First-principles data

Ba3ScRu2O9 (P-3m1), K substituting for Ba (site 1 of 2), 1 in 6
functional: WC
remark: doubtful: it includes the strain energy of another functional's geometry
substitution energy E_sub: 3.09 eV

Pt3B (P6322, No. 182), selenium substitutional on boron, 1 in 6
functional: r2SCAN meta-GGA
remark: doubtful
substitution energy E_sub: 1.91 eV

Ag3PS4 (Pmn21), Cr substituting for Ag (site 1 of 2), 1 in 12
functional: DFT (PBEsol)
substitution energy E_sub: 0.64 eV

AgAuAl2O4 (P-6m2), Cd substituting for Al, 1 in 8
functional: r2SCAN meta-GGA
remark: doubtful: two programs disagree under PBEsol
substitution energy E_sub: 7.32 eV

Ir2Rh7 (P-31m, No. 162), platinum substitutional on iridium, 1 in 6
functional: PET-OMat-S (machine-learned potential)
substitution energy E_sub: 0.03 eV

WPt12Al3 (P4/mmm), Hg substituting for Al (site 1 of 2), 1 in 6
functional: r2SCAN meta-GGA
substitution energy E_sub: 3.19 eV

AgIn4AlTe8 (P-42m, No. 111), bismuth substitutional on tellurium (next to 1 Ag and 2 In), 1 in 16
functional: r2SCAN meta-GGA
substitution energy E_sub: 1.19 eV

K2TlInO4 (P2/m, No. 10), gallium substitutional on thallium, 1 in 6
functional: vdW-DF3-opt1
substitution energy E_sub: -2.34 eV

AlB2-type MgB2 (P6/mmm, No. 191), lutetium substitutional on magnesium, 1 in 24
functional: SevenNet-l3i5 (machine-learned potential)
substitution energy E_sub: -1.76 eV

TiCo4Au (F-43m, No. 216), niobium substitutional on titanium, 1 in 4
functional: r²SCAN-L
remark: doubtful: it includes the strain energy of another functional's geometry
substitution energy E_sub: 0.49 eV

In7As5Sb2 (I-4m2, No. 119), tin substitutional on indium (site 4 of 4), 1 in 14
functional: BEEF-vdW
substitution energy E_sub: 0.63 eV

HfZr3STe7 (P3m1, No. 156), titanium substitutional on hafnium, 1 in 4
functional: r²SCAN+D3(BJ)
substitution energy E_sub: 0.58 eV

MgGeAs2 (I-42d), Cu substituting for Ge, 1 in 10
functional: r²SCAN+rVV10
substitution energy E_sub: 2.25 eV

C15 NbCr2, cadmium substitutional on chromium, 1 in 16
functional: DFT (PBEsol)
substitution energy E_sub: 1.77 eV

Cd4Hg2S3Se3 (Pmm2, No. 25), phosphorus substitutional on selenium (site 1 of 3), 1 in 6
functional: r2SCAN meta-GGA
substitution energy E_sub: 2.30 eV

CaSn3S4 (Cmmm, No. 65), arsenic substitutional on sulfur (next to 2 Ca and 4 Sn), 1 in 16
functional: rev-vdW-DF2
remark: doubtful: it includes the strain energy of another functional's geometry
substitution energy E_sub: 1.80 eV

BaPtGe3 (I4mm, No. 107), palladium substitutional on platinum, 1 in 5
functional: r2SCAN meta-GGA
substitution energy E_sub: 0.45 eV

TiMo3 (Fm-3m), Ta substituting for Ti, 1 in 8
functional: PET-MAD-S 1.6 (machine-learned potential)
substitution energy E_sub: 0.06 eV

HfTiAsP (P-6m2, No. 187), zirconium substitutional on hafnium, 1 in 8
functional: HSE06 hybrid DFT
remark: doubtful: it includes the strain energy of another functional's geometry
substitution energy E_sub: -0.26 eV

BaAu3Ga2 (P6/mmm, No. 191), indium substitutional on gold, 1 in 18
functional: r²SCAN+SOC
remark: doubtful: it includes the strain energy of another functional's geometry
substitution energy E_sub: 0.35 eV

As8Se3 (R-3m, No. 166), phosphorus substitutional on selenium (6-fold site), 1 in 12
functional: r²SCAN+D3(BJ)
substitution energy E_sub: 0.39 eV

Au7Al3 (P63mc, No. 186), cadmium substitutional on aluminum, 1 in 12
functional: HSE06 hybrid DFT
substitution energy E_sub: 0.58 eV

Sc6Sn2Si (P31m, No. 157), niobium substitutional on scandium (12-fold site), 1 in 18
functional: PET-OMat-S (machine-learned potential)
substitution energy E_sub: 0.40 eV

Ti3In (Pm-3n, No. 223), magnesium substitutional on indium, 1 in 8
functional: MS-PBEl
remark: doubtful: it includes the strain energy of another functional's geometry
substitution energy E_sub: 1.72 eV